r2SCAN ΔSCF predicts that an N atom (bonded to 5 Ti at 2.12 to 2.23 Å and 1 Hf at 2.16 Å; 2.9 Å from the defect's centre; in the electrode's outer plane) at an N vacancy (in the electrode's outer plane) in a stack of TiN(001)/amorphous HfO₂/TiN(001) (remark: atoms' shifts narrowly missed their lab check; one small model of the interface; the stack has a lower, rebuilt form) has a N 1s core-level shift (CLS) referenced to the same atom in the defect-free cell of 0.21 eV.

r2SCAN+rVV10 predicts that an antipolar Pbca ZrO₂ (100) slab in vacuum (6 cation layers) (hkl for a 10.1 × 5.3 × 5.1 Å cell, ε_biax = -1.5%, bare) (remark: this method missed its lab check) has a Δd_1,2/d_bulk (cation layers counted from the surface, average of both surfaces) of -1.8 %, a Δd_2,3/d_bulk (cation layers counted from the surface, average of both surfaces) of 0.2 % and a Δd_3,4/d_bulk (cation layers counted from the surface, average of both surfaces) of -0.1 %.

RPBE//r2SCAN+rVV10 predicts that an inhibitor layer of ethanol (bound by EtOH → C2H5O* + ½ H2) on clean Co(0001) surface (surface cell area 1.47 nm²) (remark: r2SCAN+rVV10 missed its lab check on layers' densities and losses) has a saturation coverage, until sites run out or further molecules gain over 0.5 eV less than the first of 4.1 molecules per nm².

PBEsol (partly with r2SCAN force constants) + T-matrix and Boltzmann transport gives Ca substituting for Sn (Ca(Sn)) in rutile SnO₂ (defect charge -2, concentration 1e20 cm⁻³, carrier-phonon scattering not included) (remark: the same calculation in r2SCAN missed its lab check on dopants that give free carriers) an average mass-only phonon-defect scattering rate at 1.5 THz of 0.38 ns⁻¹, an average mass-only phonon-defect scattering rate at 2 THz of 1.3 ns⁻¹, an average mass-only phonon-defect scattering rate at 3 THz of 8.9 ns⁻¹, an average mass-only phonon-defect scattering rate at 4 THz of 33 ns⁻¹, an average mass-only phonon-defect scattering rate at 6 THz of 41 ns⁻¹ and an average mass-only phonon-defect scattering rate at 8 THz of 65 ns⁻¹.

PBEsol ΔSCF on r2SCAN+rVV10 geometries predicts that a surface Ta atom (bonded to 6 C; 2.3 Å below the surface's top heavy atom; one of 13 alike) of clean TaC(100) surface (remark: its lab check passed, but had no case like this) has a Ta 4f7/2 relative binding energy (substrate line set to zero) of -0.13 eV.

DFT (LDA) predicts that the perovskite compound AgTaO₃ (T = 0 K, single domain, constant-strain conditions, stress-free R3̄c geometry, pseudo-cubic c ≥ b ≥ a) (remark: the same calculation in r2SCAN+rVV10 missed its lab check; the soft mode is very sensitive to the pseudopotentials) has a static relative permittivity ε_r (lowest principal value) of 187, an intermediate principal static dielectric constant of 202 and a maximum principal static relative permittivity of 276.

optB88-vdW//rev-vdW-DF2 gives the NbF₅* + Si* -> NbF₄* + SiF* step on the Si-terminated NbSi₂(101̄2) slab (remark: this method puts whole depositions too far uphill) an energy of reaction with all species adsorbed separately of -0.90 eV.

PBEsol at r2SCAN's lattice predicts that the H–Mg complex (Hᵢ–Mg(Al)) in sapphire (Al₂O₃) (q = +2, point group C1) has a length of the defect's H-O bond of 1.020 Å and a H···A distance (A = nearest acceptor faced by the defect H, here O) of 1.626 Å.